Pt2Ge in P31m, Rh substituting for Ge (site 1 of 2), 1 in 9 by N12 → density of states within about 0.4 eV of the Fermi level 0.525 states/eV per atom
trigonal Sn5Ge2Si5 in P3m1, Si_Ge⁰ defect (site 2 of 2), 36-atom supercell by HSE → density of states within about 0.4 eV of the Fermi level 0.034 states/eV per atom
tetragonal Zr5Ti4Ir4 in I4/m by r²SCAN → density of states within about 0.4 eV of the Fermi level 0.881 states/eV per atom
LaAgSb2 in P4/nmm, neutral Sb vacancy (8-fold site), 32-atom cell by GGA-PBEsol (remark: doubtful) → density of states within about 0.4 eV of the Fermi level 0.300 states/eV per atom
cubic IrRh7 in Fm-3m by optB88-vdW → density of states within about 0.4 eV of the Fermi level 1.323 states/eV per atom
Y2SbO2 in Fmmm by MS0 → density of states within about 0.4 eV of the Fermi level 0.143 states/eV per atom
monoclinic Hf3Ta2S2Se8 in Cm, v_Hf⁰ defect (site 3 of 3), 30-atom supercell by r²SCAN+rVV10 → density of states within about 0.4 eV of the Fermi level 0.216 states/eV per atom
orthorhombic Y2CoNi3As4 in C222 by r²SCAN+rVV10 → density of states within about 0.4 eV of the Fermi level 0.330 states/eV per atom, spin polarisation near the Fermi level 4.94 %, largest spin moment on one atom 1.395 μB
orthorhombic Ta2MoN3 in Pmc21, v_N⁰ defect (next to 5 Ta), 24-atom supercell by OFR2 → density of states within about 0.4 eV of the Fermi level 0.508 states/eV per atom
TiCoNiZn in F-43m by r²SCAN → density of states within about 0.4 eV of the Fermi level 0.729 states/eV per atom
Y5S6 in C2/m by MS1 → density of states within about 0.4 eV of the Fermi level 0.346 states/eV per atom
hexagonal Ru5Si3 in P63/mcm by r²SCAN+SOC → density of states within about 0.4 eV of the Fermi level 0.651 states/eV per atom
cubic LiBa2RuO6 in Fm-3m, Ag_Li defect, 1/4 substitution by N12 → density of states within about 0.4 eV of the Fermi level 0.567 states/eV per atom, spin polarisation near the Fermi level 34.27 %, net spin moment of the cell 4.503 μB, largest spin moment on one atom 0.657 μB
La6Cu3Zn11InGa9 in P2 by HSE (remark: doubtful: the average over energy may be far from the value at the Fermi level itself, and can even change the other way) → density of states within about 0.4 eV of the Fermi level 0.335 states/eV per atom
orthorhombic TiAs in Cmcm by GGA-PBEsol → density of states within about 0.4 eV of the Fermi level 0.498 states/eV per atom
monoclinic HfZr2TaSe8 in P2/m, v_Se⁰ defect (site 2 of 4), 24-atom supercell by optB88-vdW → density of states within about 0.4 eV of the Fermi level 0.381 states/eV per atom
tetragonal Hf2Co2Pt2ZnAl in P-4m2 by r²SCAN → density of states within about 0.4 eV of the Fermi level 0.246 states/eV per atom, spin polarisation near the Fermi level 85.34 %, largest spin moment on one atom 1.537 μB
hexagonal Ag3In in P63/mmc, Pb_In defect, 1/6 substitution by rev-vdW-DF2 → density of states within about 0.4 eV of the Fermi level 0.319 states/eV per atom
orthorhombic Co2PtCu5 in Cmmm, Mn_Co defect (next to 2 Co and 10 Cu), 1/8 substitution by HSEsol → density of states within about 0.4 eV of the Fermi level 0.249 states/eV per atom, spin polarisation near the Fermi level -16.27 %, net spin moment of the cell 18.88 μB, largest spin moment on one atom 4.258 μB
rhombohedral Mg2ZrNi9 in R-3m by r²SCAN → density of states within about 0.4 eV of the Fermi level 0.861 states/eV per atom
monoclinic CrFe8Ge3 in C2, well-separated dopants by r²SCAN → density of states within about 0.4 eV of the Fermi level 0.555 states/eV per atom, spin polarisation near the Fermi level -10.81 %, net spin moment of the cell 38.68 μB, largest spin moment on one atom 2.548 μB
hexagonal TaIrCo in P63/mmc, Nb_Ta defect, Nb doping level: 8.33% by HSE → density of states within about 0.4 eV of the Fermi level 0.497 states/eV per atom
Ti2TaSb in P42/mmc, neutral Sb-on-Ta antisite, 32-atom cell by GGA-PBEsol → density of states within about 0.4 eV of the Fermi level 1.081 states/eV per atom
monoclinic NiAg2Cu5 in Cm by OFR2 → density of states within about 0.4 eV of the Fermi level 0.489 states/eV per atom
tetragonal SrMo2Si2C in P4/mmm, v_Si⁰ defect, 24-atom supercell by HSE → density of states within about 0.4 eV of the Fermi level 0.316 states/eV per atom
orthorhombic Ca2Pt3PdSi4 in C222, Pd_Pt⁰ defect (4-fold site), 30-atom supercell by HSE → density of states within about 0.4 eV of the Fermi level 0.336 states/eV per atom
cubic Cr6AlP in Pm-3, Cr_Al⁰ defect, 32-atom supercell by HSE → density of states within about 0.4 eV of the Fermi level 0.558 states/eV per atom
Heusler ScNi2Ga, Li_Sc defect, 1/8 substitution by HSE → density of states within about 0.4 eV of the Fermi level 0.472 states/eV per atom
trigonal Ru5Ir2Ni3 in P3m1 by LDA → density of states within about 0.4 eV of the Fermi level 1.197 states/eV per atom, spin polarisation near the Fermi level -12.90 %, largest spin moment on one atom 0.464 μB
Mn3Al9Ga in C2/m, middle pair by HISS → density of states within about 0.4 eV of the Fermi level 0.301 states/eV per atom, spin polarisation near the Fermi level -2.69 %, net spin moment of the cell 17.33 μB, largest spin moment on one atom 3.379 μB
cubic PdNi4In in F-43m by r²SCAN → density of states within about 0.4 eV of the Fermi level 1.083 states/eV per atom
L12 Pt3Sn in Pm-3m, Ti substituting for Sn, 1 in 8 by r²SCAN → density of states within about 0.4 eV of the Fermi level 0.337 states/eV per atom